* Tl₂Hg₆Te₇ (P4̄2₁m): r2SCAN computed band gap 1.0 eV